Simulation summary

According to DFT (r2SCAN), molybdenum titanium carbide (MoTiC2) (space group P-3m1) has a N(E) within ~0.2 eV of E_F of 0.403 states/eV per atom and a Fermi velocity averaged over the Fermi surface of 3.508 10⁵ m/s.

At the PET-MAD-S 1.6 (machine-learned potential) level, WRu2Al intermetallic (space group Fm-3m) shows a cell volume per atom of 14.2 Å³/atom.

According to DFT (r2SCAN), B2 MgY (+0.8% uniaxial strain along [110]) has a N(E) within ~0.2 eV of E_F of 1.120 states/eV per atom, a Fermi velocity averaged over the Fermi surface of 3.415 10⁵ m/s, a strain energy E_s of 0.354 meV per atom and a σ_uniaxial (tensile > 0) of 0.529 GPa.

At the DFT (PBEsol) level, Ti2VCN2 (space group P3m1) shows a lowest q = 0 optical phonon frequency ν_opt (minus sign if imaginary) of 178.8 cm^-1.

At the DFT (PBE) level, calcium lead selenide (CaPb3Se4) (space group Pm-3m) shows a bulk elastic modulus of 47 GPa.

At the DFT (LDA) level, AlNbRu2 intermetallic (space group P4/mmm) shows a ΔH_f of -0.56 eV atom⁻¹.

According to r2SCAN+rVV10, LaIn3 (space group Pm-3m) has a theoretical energy band gap of 0.00 eV. As measured, LaIn3 (Pm-3m) has a band gap of 0 eV (AuCu3 type, a metal, no gap).

According to DFT (PBE), AlBN2 (space group P-4m2) (+2% biaxial strain in the (110) plane, other dimensions held) has an electron band mass of 0.42 m0.